1. MgTiAu4 (P4/mmm), (110) surface, 4.8 Å film: DFT (PBEsol) electronic density of states near the Fermi level (within about 0.2 eV) 0.883 states/eV per atom
2. Sr2GaSbP (010) surface (P2_1/m), 4.4 Å film: HSE06 hybrid DFT computed E_gap 0.24 eV
3. chalcopyrite ZnGeAs2, Ir dopant on a Zn site, 1 in 8: DFT (PBEsol) (remark: doubtful) substitutional energy 1.20 eV
4. NaYSSe (R3m): MACE-MPA-0 (machine-learned potential) C44 17.62 GPa, νH 0.236, longitudinal sound velocity vl (polycrystalline) 4.322 km/s, polycrystalline transverse sound velocity 2.540 km/s, elastic-constant Debye temperature TD 287.8 K